DFT results

Formula & Case & Functional & Remark & Binding energy E$_b$ of the carbon 1s level with respect to the vacuum level of the surface without adsorbates (calibrated to one measured line) [eV] \\
\hline
hydroxylated monoclinic HfO$_2$(001) surface (7.6 bridging OH/nm²) & C atom (in C6H17HfN2O; bonded to 3 H and N; one of 2 alike) of the adsorbed product of the step O-Hf(NEtMe)3* + H2O → O-Hf(NEtMe)2(OH)* + HNEtMe (earlier: Hf(NEtMe)4 binds at O-H and loses NEtMe as HNEtMe), θ = 0.95 nm⁻² & PBEsol ΔSCF on r2SCAN+rVV10 geometries & its lab check passed, but had no case like this; the product may have lower forms & 290.23 \\